Computed values

| Formula | Symmetry | Method | Energy of mixing from AgZn2AlO4 and AgZn2GaO4 in the I-42m structure [meV/atom] |
|---|---|---|---|
| GaAlZn4Ag2O8 | Amm2 | HSE | 0.990 |